Simulation summary

Crystal	Case	Theory	Remark	Result
the reaction CHCHO* → HCO* + CH* on Ru(10-15)	-	rev-vdW-DF2	-	C-C distance in the transition state (breaking bond) 1.84 Å; magnitude of the transition state's imaginary frequency (rigid slab) 422 cm-1; net Bader charge on the adsorbate in the transition state -0.81 e; zero-point correction to the forward barrier -0.09 eV
transition state 2 of the SiF3-GeH3 + OH⁻ reaction in aqueous solution (Si–Ge scission, cluster model of SiGe)	3 further explicit waters, etchant at 1 mol/L, associative path; at this point: 2 H transfers	ωB97M-V/SMD//B3LYP-D4	-	Si-Ge Wiberg bond order (bond to the leaving group) 0.88; intrinsic atomic orbital charge on the central Si 1.70 e; intrinsic atomic orbital charge on the leaving Ge 0.12 e
a-Si3N4 with 4.3 NH2/nm² and 4.3 NH/nm²	reaction N-H* + HfCp(NMe2)3 → N-Hf(C5H5)(NMe2)2* + HNMe2 (HfCp(NMe2)3 = (cyclopentadienyl)tris(dimethylamido)hafnium) at a full inhibitor layer of 2,2,6,6-tetramethyl-3,5-heptanedione (enol) (bound by Hthd + NH2* → C11H19O2* + NH3; 1.7 per nm²), less one molecule per cell,, in-plane cell area 1.16 nm²	optB88-vdW//r2SCAN+rVV10	not checked against measurements; its edge-sharing tetrahedra may be unusually reactive; one patch of a glass that a learned potential made; the reference layer relaxed to a lower form; the slab has a lower form	transition-state energy (relative to the separated reactants) -0.20 eV; activation barrier (from the adsorbed state) 1.02 eV; shift of the transition-state energy by the inhibitor (inhibited less uninhibited surface, each at its best site) 0.41 eV; reaction energy (from the separated reactants to the adsorbed products) -0.55 eV; reaction energy (from the separated reactants to the separated products) -0.72 eV
CH* + O* → OH* + C* on the Co(0001) surface	-	rev-vdW-DF2	-	C-H distance in the transition state (breaking bond) 1.41 Å; H-O distance in the transition state (forming bond) 1.30 Å; magnitude of the transition state's imaginary frequency (rigid slab) 1646 cm-1; net Bader charge on the adsorbate in the transition state -1.29 e; zero-point correction to the forward barrier -0.13 eV